tetragonal CuAgBr2 (P-4m2) by PET-MAD-S 1.6 (machine-learned potential) (remark: doubtful: the cell and its end members may not have kept one structure) -> alloy formation enthalpy from the F-43m parent compounds AgBr and CuBr 4.074 meV/atom
monoclinic YSc4Al3N8 (Pm) by SevenNet-l3i5 (machine-learned potential) -> atomic volume 11 Å^3/atom
trigonal NbSi2C3 (P3m1), V(Si) (q = 0) defect (site 2 of 2), 24-atom cell by DFT (r2SCAN) -> average outward displacement of the defect's nearest neighbors 0.197 Å, largest displacement magnitude among host-lattice atoms 0.225 Å
rhombohedral CuAlHfTiO6 (R3) by DFT (PBE) -> bulk modulus K 170 GPa